{"formula": "Ca7 Pt4 Sn13", "sg": "P4/m", "xc": "r²SCAN", "average volume of calcium atoms by Bader partitioning [Å³]": 15.2, "average volume of platinum atoms by Bader partitioning [Å³]": 27.9, "average volume of tin atoms by Bader partitioning [Å³]": 30.2}
{"formula": "At1 Cu1 H1 O4", "sg": "Pnma", "xc": "r2SCAN+U", "average volume of copper atoms by Bader partitioning [Å³]": 9.8, "average volume of astatine atoms by Bader partitioning [Å³]": 16.3, "average volume of oxygen atoms by Bader partitioning [Å³]": 13.9, "average volume of hydrogen atoms by Bader partitioning [Å³]": 1.6}
{"formula": "HoICl2", "sg": "C2/m", "xc": "r2SCAN+rVV10", "average volume of holmium atoms by Bader partitioning [Å³]": 15.3, "average volume of iodine atoms by Bader partitioning [Å³]": 51.1, "average volume of chlorine atoms by Bader partitioning [Å³]": 33.3}
{"formula": "Ga2 Hf1 Mn1", "sg": "Pnma", "xc": "r²SCAN", "average volume of hafnium atoms by Bader partitioning [Å³]": 15.4, "average volume of manganese atoms by Bader partitioning [Å³]": 13.4, "average volume of gallium atoms by Bader partitioning [Å³]": 17.9}
{"formula": "Fr2MnFe(CN)6", "sg": "Fm-3m", "xc": "r²SCAN", "average volume of francium atoms by Bader partitioning [Å³]": 43.7, "average volume of manganese atoms by Bader partitioning [Å³]": 9.9, "average volume of iron atoms by Bader partitioning [Å³]": 7.8, "average volume of carbon atoms by Bader partitioning [Å³]": 10.2, "average volume of nitrogen atoms by Bader partitioning [Å³]": 20.5}
{"formula": "B6 Ni3 Yb2", "sg": "Cmmm", "xc": "r²SCAN", "average volume of ytterbium atoms by Bader partitioning [Å³]": 12.7, "average volume of nickel atoms by Bader partitioning [Å³]": 11.2, "average volume of boron atoms by Bader partitioning [Å³]": 8.9}
{"formula": "C10H8I2N2Zn", "sg": "C2/c", "xc": "r2SCAN+rVV10", "average volume of nitrogen atoms by Bader partitioning [Å³]": 13.7, "average volume of hydrogen atoms by Bader partitioning [Å³]": 6.6, "average volume of zinc atoms by Bader partitioning [Å³]": 14.3, "average volume of carbon atoms by Bader partitioning [Å³]": 10.7, "average volume of iodine atoms by Bader partitioning [Å³]": 55.3}
{"formula": "Ir1 Sc2 Y1", "sg": "Pnma", "xc": "r²SCAN", "average volume of yttrium atoms by Bader partitioning [Å³]": 20.1, "average volume of scandium atoms by Bader partitioning [Å³]": 16.6, "average volume of iridium atoms by Bader partitioning [Å³]": 39.7}
{"formula": "Rh3 Ru1", "sg": "Pm-3m", "xc": "r²SCAN", "average volume of ruthenium atoms by Bader partitioning [Å³]": 13.5, "average volume of rhodium atoms by Bader partitioning [Å³]": 13.7}
{"formula": "C3 Mn2 Zr2", "sg": "C2/m", "xc": "r²SCAN", "average volume of zirconium atoms by Bader partitioning [Å³]": 12.6, "average volume of manganese atoms by Bader partitioning [Å³]": 11.8, "average volume of carbon atoms by Bader partitioning [Å³]": 12.4}
{"formula": "F6 Ni1 Pd1 Zn1", "sg": "P-31c", "xc": "r2SCAN+U", "average volume of zinc atoms by Bader partitioning [Å³]": 8.5, "average volume of nickel atoms by Bader partitioning [Å³]": 8.7, "average volume of palladium atoms by Bader partitioning [Å³]": 15.0, "average volume of fluorine atoms by Bader partitioning [Å³]": 12.8}
{"formula": "Cr6 Mn2 Ti1", "sg": "C2/m", "xc": "r²SCAN", "average volume of titanium atoms by Bader partitioning [Å³]": 10.6, "average volume of chromium atoms by Bader partitioning [Å³]": 13.6, "average volume of manganese atoms by Bader partitioning [Å³]": 14.7}
{"formula": "Ag1 Rh1 Se4", "sg": "P2/m", "xc": "r²SCAN", "average volume of silver atoms by Bader partitioning [Å³]": 19.3, "average volume of rhodium atoms by Bader partitioning [Å³]": 15.6, "average volume of selenium atoms by Bader partitioning [Å³]": 24.1}
{"formula": "Ag4 Au4 Pd3", "sg": "Immm", "xc": "r²SCAN", "average volume of palladium atoms by Bader partitioning [Å³]": 15.9, "average volume of silver atoms by Bader partitioning [Å³]": 15.6, "average volume of gold atoms by Bader partitioning [Å³]": 18.2}
{"formula": "Co5CuGa6", "sg": "P2/m", "xc": "r²SCAN", "average volume of cobalt atoms by Bader partitioning [Å³]": 12.1, "average volume of copper atoms by Bader partitioning [Å³]": 11.9, "average volume of gallium atoms by Bader partitioning [Å³]": 11.8}
{"formula": "RbSr4(BO3)3", "sg": "Ama2", "xc": "r²SCAN", "average volume of rubidium atoms by Bader partitioning [Å³]": 22.6, "average volume of strontium atoms by Bader partitioning [Å³]": 15.9, "average volume of boron atoms by Bader partitioning [Å³]": 1.6, "average volume of oxygen atoms by Bader partitioning [Å³]": 15.5}
{"formula": "Bi17 O34 W3", "sg": "P1", "xc": "r2SCAN+U", "average volume of bismuth atoms by Bader partitioning [Å³]": 20.6, "average volume of tungsten atoms by Bader partitioning [Å³]": 9.7, "average volume of oxygen atoms by Bader partitioning [Å³]": 14.5}
{"formula": "ordered Ba0.625Sr0.125Ca0.25", "sg": "Cmcm", "xc": "r²SCAN", "average volume of barium atoms by Bader partitioning [Å³]": 55.8, "average volume of strontium atoms by Bader partitioning [Å³]": 56.3, "average volume of calcium atoms by Bader partitioning [Å³]": 74.1}
{"formula": "Ag5 P1 Se6", "sg": "C2/m", "xc": "r²SCAN", "average volume of silver atoms by Bader partitioning [Å³]": 18.7, "average volume of phosphorus atoms by Bader partitioning [Å³]": 14.5, "average volume of selenium atoms by Bader partitioning [Å³]": 23.4}
{"formula": "Ti5CrRu4", "sg": "P4/mmm", "xc": "r²SCAN", "average volume of titanium atoms by Bader partitioning [Å³]": 9.5, "average volume of chromium atoms by Bader partitioning [Å³]": 16.9, "average volume of ruthenium atoms by Bader partitioning [Å³]": 19.9}
{"formula": "C9H9Cl2N3O3S", "sg": "P-1", "xc": "r2SCAN+rVV10", "average volume of carbon atoms by Bader partitioning [Å³]": 9.5, "average volume of hydrogen atoms by Bader partitioning [Å³]": 4.9, "average volume of oxygen atoms by Bader partitioning [Å³]": 16.8, "average volume of nitrogen atoms by Bader partitioning [Å³]": 13.6, "average volume of sulfur atoms by Bader partitioning [Å³]": 5.0, "average volume of chlorine atoms by Bader partitioning [Å³]": 30.2}
{"formula": "La2BiInO7", "sg": "Imma", "xc": "r²SCAN", "average volume of lanthanum atoms by Bader partitioning [Å³]": 18.4, "average volume of bismuth atoms by Bader partitioning [Å³]": 12.9, "average volume of indium atoms by Bader partitioning [Å³]": 12.2, "average volume of oxygen atoms by Bader partitioning [Å³]": 14.4}
{"formula": "Mg7Ag2Ga", "sg": "P3m1", "xc": "r²SCAN", "average volume of magnesium atoms by Bader partitioning [Å³]": 8.7, "average volume of silver atoms by Bader partitioning [Å³]": 51.7, "average volume of gallium atoms by Bader partitioning [Å³]": 49.7}
{"formula": "F6 In1 Mg1", "sg": "Fm-3m", "xc": "r²SCAN", "average volume of magnesium atoms by Bader partitioning [Å³]": 4.4, "average volume of indium atoms by Bader partitioning [Å³]": 11.1, "average volume of fluorine atoms by Bader partitioning [Å³]": 16.8}
{"formula": "Co5 Mg1 Mn1 O12", "sg": "P1", "xc": "r2SCAN+U+rVV10", "average volume of magnesium atoms by Bader partitioning [Å³]": 4.8, "average volume of cobalt atoms by Bader partitioning [Å³]": 6.9, "average volume of manganese atoms by Bader partitioning [Å³]": 6.7, "average volume of oxygen atoms by Bader partitioning [Å³]": 11.8}
{"formula": "Ga1 Ni2 Zr2", "sg": "P4/mbm", "xc": "r²SCAN", "average volume of zirconium atoms by Bader partitioning [Å³]": 13.9, "average volume of nickel atoms by Bader partitioning [Å³]": 16.5, "average volume of gallium atoms by Bader partitioning [Å³]": 19.3}
{"formula": "Co1 Cr1 V4", "sg": "P4/mmm", "xc": "r²SCAN", "average volume of vanadium atoms by Bader partitioning [Å³]": 11.8, "average volume of chromium atoms by Bader partitioning [Å³]": 13.5, "average volume of cobalt atoms by Bader partitioning [Å³]": 14.8}
{"formula": "Co2 Hf1 Ir2 Zn2 Zr1", "sg": "P-4m2", "xc": "r²SCAN", "average volume of hafnium atoms by Bader partitioning [Å³]": 12.1, "average volume of zirconium atoms by Bader partitioning [Å³]": 12.2, "average volume of cobalt atoms by Bader partitioning [Å³]": 13.6, "average volume of iridium atoms by Bader partitioning [Å³]": 21.7, "average volume of zinc atoms by Bader partitioning [Å³]": 11.9}
{"formula": "At2 Pb1 Y2", "sg": "R-3m", "xc": "r2SCAN+rVV10", "average volume of yttrium atoms by Bader partitioning [Å³]": 17.6, "average volume of lead atoms by Bader partitioning [Å³]": 44.6, "average volume of astatine atoms by Bader partitioning [Å³]": 52.3}
{"formula": "MgPd8Al2", "sg": "Immm", "xc": "r²SCAN", "average volume of magnesium atoms by Bader partitioning [Å³]": 5.3, "average volume of palladium atoms by Bader partitioning [Å³]": 18.5, "average volume of aluminum atoms by Bader partitioning [Å³]": 6.1}
{"formula": "In2 Sr3 Zn1", "sg": "Cmmm", "xc": "r²SCAN", "average volume of strontium atoms by Bader partitioning [Å³]": 22.0, "average volume of zinc atoms by Bader partitioning [Å³]": 38.2, "average volume of indium atoms by Bader partitioning [Å³]": 44.3}
{"formula": "Ac2 H2 I1 P1", "sg": "P-3m1", "xc": "r²SCAN", "average volume of actinium atoms by Bader partitioning [Å³]": 25.0, "average volume of phosphorus atoms by Bader partitioning [Å³]": 31.7, "average volume of hydrogen atoms by Bader partitioning [Å³]": 10.3, "average volume of iodine atoms by Bader partitioning [Å³]": 42.4}